Calculations on ordered Ba0.5Ca0.5ZrO3 (Imm2, #44) with r²SCAN yield a r2SCAN-calculated ε_inf of 4.39.

Calculations on K2MgTe2 (Ibam, #72) with r²SCAN yield a r2SCAN-calculated ε_inf of 3.96.

Calculations on double perovskite Cs2AgAsCl6 (Fm-3m, #225) with r²SCAN yield a r2SCAN-calculated ε_inf of 4.51.

With r²SCAN, we obtain for Cs2NaBiCl6 (Fm-3m) a r2SCAN-calculated ε_inf of 2.97.

With r²SCAN, we obtain for AgPbTeI (P3m1, #156) a r2SCAN-calculated ε_inf of 9.83.

With r²SCAN, we obtain for CdBe(SCN)4 (C2) a r2SCAN-calculated ε_inf of 2.32.

Calculations on LuThO3I (P4/nmm, #129) with r²SCAN yield a r2SCAN-calculated ε_inf of 4.58.

Calculations on Cs2HgF4 (I4/mmm, #139) with r²SCAN yield a r2SCAN-calculated ε_inf of 2.56.

Calculations on CsSb2F7 (C2, #5) with r²SCAN yield a r2SCAN-calculated ε_inf of 2.39.

Calculations on CaCl2-type PtO2 with r²SCAN yield a r2SCAN-calculated ε_inf of 13.71.

Calculations on Ba2CeZrO6 (C2/m, #12) with r²SCAN yield a r2SCAN-calculated ε_inf of 4.75.

Calculations on BaPbMo2O8 (I-4, #82) with r²SCAN yield a r2SCAN-calculated ε_inf of 4.08.

Calculations on RbNaZnTe2 (C2/m, #12) with r²SCAN yield a r2SCAN-calculated ε_inf of 4.28.

With r²SCAN, we obtain for Zn2SeBr2 (P-4m2, #115) a r2SCAN-calculated ε_inf of 4.32.

With r²SCAN, we obtain for MgAgAs-type LuPtSb a r2SCAN-calculated ε_inf of 19.25.

Calculations on CsHS (I4/m, #87) with r²SCAN yield a r2SCAN-calculated ε_inf of 3.32.